PbSc2Br4Cl4 (P2) by rev-vdW-DF2 → density 3.82 g/cm³
triclinic Sc8O11 (P-1) by DFT (r2SCAN) → density 3.73 g/cm³, energy above competing phases 30 meV/atom, cohesive energy 7.03 eV/atom
trigonal Li2Ca4Hf9N14 (P-3m1) by DFT (r2SCAN) → density 9.41 g/cm³, energy above competing phases 6 meV/atom, cohesive energy 6.45 eV/atom, states at Fermi level 0.15 per eV per atom
tetragonal In5Sb4Te (I-4) by r2SCAN+rVV10 → density 5.45 g/cm³, energy above competing phases 79 meV/atom, cohesive energy 2.84 eV/atom, states at Fermi level 0.27 per eV per atom